DFT results

- bare Si0.5Ge0.5(100), with buckled dimers (p(2×2)), C atom (in C9H17HfN2; bonded to 3 H and N; one of 4 alike) of reacted HfCp(NMe2)3 (split into C9H17HfN2 (on Ge) and C2H6N (on Si)), coverage 0.82 per nm²: HSE06 ΔSCF on r²SCAN+rVV10 geometries (remark: its lab check passed, but had no case like this; one random arrangement of the alloy; other products may be lower) C 1s core-level binding energy (CLBE, from the surface's pre-adsorption vacuum level, aligned to one measured peak) 291.08 eV
- hydroxylated α-cristobalite SiO2(101) (single silanols, 4.9 OH/nm²), C atom (in C12H14O3Y; bonded to H, O and 2 C) of the adsorbed product of the step O-Y(MeCp)2* + O3 → O-Y(MeCp)(MeCpO3)* (earlier: Y(MeCp)3 binds at O-H and loses MeCp as MeCpH), surface concentration Γ = 0.61 nm⁻²: r²SCAN ΔSCF on r²SCAN+rVV10 geometries (remark: its lab check passed, but had no case like this; the product may have lower forms) C 1s core-level binding energy (CLBE, from the surface's pre-adsorption vacuum level, aligned to one measured peak) 291.67 eV
- Si3N4(0001) (β phase, NH2: 6.0 nm⁻², NH: 6.0 nm⁻²), C atom (in a molecule with no bond to the surface; bonded to 3 H and C; one of 2 alike) of intact adsorbed Ru(EtCp)2, surface concentration Γ = 0.67 nm⁻²: HSE06 ΔSCF on r²SCAN+rVV10 geometries (remark: its lab check passed, but had no case like this) C 1s core-level binding energy (CLBE, from the surface's pre-adsorption vacuum level, aligned to one measured peak) 289.13 eV
- hydroxylated (-111) face of monoclinic-phase ZrO2 bearing 4.5 bridging OH groups per square nanometer, C atom (bonded to 3 H and C; one of 2 alike) of intact adsorbed Hf(MeCp)2Me(OMe), surface concentration Γ = 0.75 nm⁻²: r²SCAN ΔSCF on r²SCAN+rVV10 geometries (remark: its lab check passed, but had no case like this) C 1s core-level binding energy (CLBE, from the surface's pre-adsorption vacuum level, aligned to one measured peak) 289.78 eV
- hydroxylated β-Ga2O3(010) surface with 5.8 terminal and 5.8 bridging OH groups per nm², C atom (in C4H10GaO3; bonded to 2 H, O and C) of the adsorbed product of the step O-GaEt2* + O3 → O-GaEt(CH2CH2-OOOH)* (earlier: GaEt3 binds at O-H and loses Et as C2H6), surface concentration Γ = 0.73 nm⁻²: PBEsol ΔSCF on r²SCAN+rVV10 geometries (remark: its lab check passed, but had no case like this; the product may have lower forms) C 1s core-level binding energy (CLBE, from the surface's pre-adsorption vacuum level, aligned to one measured peak) 291.38 eV
- hydroxylated anatase TiO2(001) at a terminal OH coverage of 4.7 nm⁻², C atom (in C11H18OTi; bonded to 3 H and C; one of 5 alike) of the adsorbed product of the step O-H* + O-Ti(C5Me5)(OMe)2* → (O)2Ti(C5Me5)(OMe)* + MeOH (earlier: Ti(C5Me5)(OMe)3 binds at O-H and loses OMe as MeOH), surface concentration Γ = 0.78 nm⁻²: PBEsol ΔSCF on r²SCAN+rVV10 geometries (remark: its lab check passed, but had no case like this; the real surface's full reconstruction is left out; the product may have lower forms) C 1s core-level binding energy (CLBE, from the surface's pre-adsorption vacuum level, aligned to one measured peak) 290.26 eV
- clean Cu2O(111), C atom (in C2H6Ga; bonded to 3 H and Ga; one of 2 alike) of reacted GaMe3 (split into C2H6Ga (on O) and CH3O (with O from the slab, with no bond to the surface)), surface concentration Γ = 0.81 nm⁻²: r²SCAN ΔSCF on r²SCAN+rVV10 geometries (remark: its lab check passed, but had no case like this; another termination may be more stable; the surface is metastable, as it has a lower form; includes a rearrangement of the slab; other products may be lower) C 1s core-level binding energy (CLBE, from the surface's pre-adsorption vacuum level, aligned to one measured peak) 288.70 eV
- non-crystalline HfO2 carrying 6.7 OH per nm² of surface, C atom (bonded to 3 H and N; one of 8 alike) of intact adsorbed Mo(NMe2)4, surface concentration Γ = 0.84 nm⁻²: PBEsol ΔSCF on r²SCAN+rVV10 geometries (remark: its lab check passed, but had no case like this; one small patch, and a learned potential made the glass; a lower magnetic state wasn't used; at best metastable, as a reacted form is lower) C 1s core-level binding energy (CLBE, from the surface's pre-adsorption vacuum level, aligned to one measured peak) 289.91 eV
- non-crystalline Al2O3 carrying 7.2 OH per nm² of surface, C atom (bonded to 3 H and C; one of 9 alike) of intact adsorbed Ta(NtBu)(NEt2)3, surface concentration Γ = 0.45 nm⁻²: PBEsol ΔSCF on r²SCAN+rVV10 geometries (remark: its lab check passed, but had no case like this; one small patch, and a learned potential made the glass; the surface is metastable, as it has a lower form; at best metastable, as a reacted form is lower) C 1s core-level binding energy (CLBE, from the surface's pre-adsorption vacuum level, aligned to one measured peak) 289.46 eV
- O-precovered Ru(0001) (0.25 ML, hcp sites, 2×2), C atom (bonded to 2 H, N and C; one of 2 alike) of intact adsorbed HNEt2, surface concentration Γ = 0.99 nm⁻²: r²SCAN ΔSCF on r²SCAN+rVV10 geometries (remark: its lab check passed, but had no case like this) C 1s core-level binding energy (CLBE, Fermi-level reference, aligned to one measured peak) 285.42 eV
- hydroxylated wz-ZnO(0001) (5.6 μ-OH nm⁻²), C atom (bonded to 3 H and C; C-C 1.50 Å) of intact adsorbed acetylacetone (enol), surface concentration Γ = 0.92 nm⁻²: PBEsol ΔSCF on r²SCAN+rVV10 geometries (remark: the slab has an unscreened polarization field; the slab's own field lowers the top's lines by roughly 0.2 eV against the substrate's; at best metastable, as a reacted form is lower; a bond of the surface opens) C 1s core-level binding energy (CLBE, from the surface's pre-adsorption vacuum level, aligned to one measured peak) 288.40 eV
- clean MgO(100), C atom (in CH3; bonded to 3 H, and to Mg of the surface) of the adsorbed product of the step AlMe3 → AlMe2* + Me*, surface concentration Γ = 0.71 nm⁻²: PBEsol ΔSCF on r²SCAN+rVV10 geometries (remark: its lab check passed, but had no case like this; the product may have lower forms) C 1s core-level binding energy (CLBE, from the surface's pre-adsorption vacuum level, aligned to one measured peak) 286.06 eV